Calculated properties

Crystal	Space group	Theory	Result
V3MnIr6	P2_1/m	DFT-r2SCAN	⟨V_Bader⟩(V) 8.8 Å3; ⟨V_Bader⟩(Mn) 9.8 Å3; ⟨V_Bader⟩(Ir) 16.9 Å3
C16H12Br2N4Zn	P-1	r²SCAN+rVV10	⟨V_Bader⟩(Zn) 12.6 Å3; ⟨V_Bader⟩(C) 10.4 Å3; ⟨V_Bader⟩(N) 14.1 Å3; ⟨V_Bader⟩(H) 6.4 Å3; ⟨V_Bader⟩(Br) 41.9 Å3
Na4Cr2O8·3H2O	Fdd2	DFT-r2SCAN	⟨V_Bader⟩(Na) 8.6 Å3; ⟨V_Bader⟩(Cr) 7.1 Å3; ⟨V_Bader⟩(O) 17.5 Å3; ⟨V_Bader⟩(H) 1.9 Å3
BaAg2Sb2	P4/nmm	r²SCAN+rVV10	⟨V_Bader⟩(Ba) 27.7 Å3; ⟨V_Bader⟩(Ag) 22.4 Å3; ⟨V_Bader⟩(Sb) 30.7 Å3
CaIn12Sn6	R-3	DFT-r2SCAN	⟨V_Bader⟩(Ca) 14.5 Å3; ⟨V_Bader⟩(In) 27.7 Å3; ⟨V_Bader⟩(Sn) 31.3 Å3
C10H8FNO2S	P-1	r²SCAN+rVV10	⟨V_Bader⟩(C) 10.2 Å3; ⟨V_Bader⟩(H) 6.2 Å3; ⟨V_Bader⟩(O) 18.2 Å3; ⟨V_Bader⟩(N) 22.1 Å3; ⟨V_Bader⟩(S) 6.7 Å3; ⟨V_Bader⟩(F) 14.2 Å3
potassium metaphosphate	Pnma	DFT-r2SCAN	⟨V_Bader⟩(K) 20.8 Å3; ⟨V_Bader⟩(P) 2.9 Å3; ⟨V_Bader⟩(O) 18.1 Å3
Nd2Zn17	R-3m	DFT-r2SCAN	⟨V_Bader⟩(Nd) 20.4 Å3; ⟨V_Bader⟩(Zn) 15.3 Å3
BaSr2Zn2Si2	R-3m	r²SCAN+rVV10	⟨V_Bader⟩(Ba) 28.3 Å3; ⟨V_Bader⟩(Sr) 30.7 Å3; ⟨V_Bader⟩(Zn) 21.9 Å3; ⟨V_Bader⟩(Si) 31.2 Å3
CaMn3(CO3)4	R32	r²SCAN+U	⟨V_Bader⟩(Ca) 12.5 Å3; ⟨V_Bader⟩(Mn) 10.2 Å3; ⟨V_Bader⟩(C) 3.0 Å3; ⟨V_Bader⟩(O) 13.8 Å3
CsMnSbSe3	Cmc2_1	r²SCAN+rVV10	⟨V_Bader⟩(Cs) 38.1 Å3; ⟨V_Bader⟩(Mn) 14.5 Å3; ⟨V_Bader⟩(Sb) 22.4 Å3; ⟨V_Bader⟩(Se) 36.2 Å3
Sr2Pt4Sb3As	P-4m2	DFT-r2SCAN	⟨V_Bader⟩(Sr) 18.9 Å3; ⟨V_Bader⟩(Pt) 25.0 Å3; ⟨V_Bader⟩(Sb) 22.7 Å3; ⟨V_Bader⟩(As) 20.3 Å3
Ti4GaC2Sb	P-6m2	DFT-r2SCAN	⟨V_Bader⟩(Ti) 9.7 Å3; ⟨V_Bader⟩(Ga) 22.8 Å3; ⟨V_Bader⟩(C) 13.7 Å3; ⟨V_Bader⟩(Sb) 25.1 Å3
Ta8Al7	P4_2/mnm	DFT-r2SCAN	⟨V_Bader⟩(Ta) 19.1 Å3; ⟨V_Bader⟩(Al) 14.4 Å3
La3CoAl2O9	P-3m1	r²SCAN+U	⟨V_Bader⟩(La) 16.6 Å3; ⟨V_Bader⟩(Co) 6.8 Å3; ⟨V_Bader⟩(Al) 3.0 Å3; ⟨V_Bader⟩(O) 11.1 Å3
Ni6SnSb	P4/mmm	DFT-r2SCAN	⟨V_Bader⟩(Ni) 11.6 Å3; ⟨V_Bader⟩(Sn) 14.9 Å3; ⟨V_Bader⟩(Sb) 16.1 Å3
La2Pd2SiP	P-6m2	DFT-r2SCAN	⟨V_Bader⟩(La) 21.5 Å3; ⟨V_Bader⟩(Pd) 22.1 Å3; ⟨V_Bader⟩(Si) 21.7 Å3; ⟨V_Bader⟩(P) 22.3 Å3
CaLaY2Te4	P2/m	r²SCAN+rVV10	⟨V_Bader⟩(Ca) 14.7 Å3; ⟨V_Bader⟩(La) 24.4 Å3; ⟨V_Bader⟩(Y) 17.5 Å3; ⟨V_Bader⟩(Te) 42.9 Å3
MgRh6GeAs3	P-6m2	DFT-r2SCAN	⟨V_Bader⟩(Mg) 6.3 Å3; ⟨V_Bader⟩(Rh) 16.5 Å3; ⟨V_Bader⟩(Ge) 11.8 Å3; ⟨V_Bader⟩(As) 16.3 Å3
Ba2GaHP4O14	P-1	DFT-r2SCAN	⟨V_Bader⟩(Ba) 24.4 Å3; ⟨V_Bader⟩(Ga) 6.7 Å3; ⟨V_Bader⟩(H) 1.1 Å3; ⟨V_Bader⟩(P) 2.8 Å3; ⟨V_Bader⟩(O) 15.0 Å3
Y2Cu3Zn	Cm	DFT-r2SCAN	⟨V_Bader⟩(Y) 16.0 Å3; ⟨V_Bader⟩(Cu) 19.1 Å3; ⟨V_Bader⟩(Zn) 19.1 Å3
TmLuCu2O2Se2	P4mm	DFT-r2SCAN	⟨V_Bader⟩(Tm) 13.3 Å3; ⟨V_Bader⟩(Lu) 12.9 Å3; ⟨V_Bader⟩(Cu) 12.9 Å3; ⟨V_Bader⟩(O) 11.8 Å3; ⟨V_Bader⟩(Se) 25.4 Å3
Pd8GaBi2	C2/m	DFT-r2SCAN	⟨V_Bader⟩(Pd) 16.9 Å3; ⟨V_Bader⟩(Ga) 11.8 Å3; ⟨V_Bader⟩(Bi) 19.8 Å3
Ba2Cu2Zn3	C2/m	DFT-r2SCAN	⟨V_Bader⟩(Ba) 29.3 Å3; ⟨V_Bader⟩(Cu) 19.1 Å3; ⟨V_Bader⟩(Zn) 20.9 Å3
CuAu2F6	C2/c	DFT-r2SCAN	⟨V_Bader⟩(Cu) 9.1 Å3; ⟨V_Bader⟩(Au) 18.5 Å3; ⟨V_Bader⟩(F) 13.5 Å3
NaPb2InCl6	R3	r²SCAN+rVV10	⟨V_Bader⟩(Na) 9.9 Å3; ⟨V_Bader⟩(Pb) 25.6 Å3; ⟨V_Bader⟩(In) 31.4 Å3; ⟨V_Bader⟩(Cl) 32.7 Å3
ZrTiInAl	P4mm	DFT-r2SCAN	⟨V_Bader⟩(Zr) 17.6 Å3; ⟨V_Bader⟩(Ti) 13.8 Å3; ⟨V_Bader⟩(In) 24.5 Å3; ⟨V_Bader⟩(Al) 20.2 Å3
V2NiAl	P4/mmm	DFT-r2SCAN	⟨V_Bader⟩(V) 11.8 Å3; ⟨V_Bader⟩(Ni) 17.8 Å3; ⟨V_Bader⟩(Al) 10.2 Å3
KTl2BS3	P21/m	r²SCAN+rVV10	⟨V_Bader⟩(K) 20.6 Å3; ⟨V_Bader⟩(Tl) 29.7 Å3; ⟨V_Bader⟩(B) 4.3 Å3; ⟨V_Bader⟩(S) 29.6 Å3
CdZnTe2	P-4m2	r²SCAN+rVV10	⟨V_Bader⟩(Cd) 24.1 Å3; ⟨V_Bader⟩(Zn) 17.2 Å3; ⟨V_Bader⟩(Te) 41.8 Å3
Sr2YScS4	P2/m	DFT-r2SCAN	⟨V_Bader⟩(Sr) 18.3 Å3; ⟨V_Bader⟩(Y) 15.2 Å3; ⟨V_Bader⟩(Sc) 11.8 Å3; ⟨V_Bader⟩(S) 29.8 Å3
Pd2Al3	I4/mmm	DFT-r2SCAN	⟨V_Bader⟩(Pd) 23.5 Å3; ⟨V_Bader⟩(Al) 8.6 Å3